compound  space group  method  remark  energy of mixing from MgRuO4 and MgOsO4 in the P2/c structure [meV/atom]
Mg2OsRuO8  P2  optB86b-vdW  doubtful: it includes the strain energy of another functional's geometry  -12.68